r2SCAN predicts that YRuPd₂Ga₄ (R3̄m, No. 166) has an electrons per atom (filled shells, Y 4d) of 2.1, a band centre from the Fermi level (filled shells, Y 4d) of -2.20 eV, an electrons per atom (filled shells, Ru 4d) of 7.6, a band centre from the Fermi level (filled shells, Ru 4d) of -2.50 eV, an electrons per atom (filled shells, Pd 4d) of 9.2 and a band centre from the Fermi level (filled shells, Pd 4d) of -3.91 eV. r2SCAN predicts that TlPd₂F₅ (Imma, No. 74) has an electrons per atom (filled shells, F 2p) of 5.6 and a band centre from the valence band top (filled shells, F 2p) of -5.08 eV.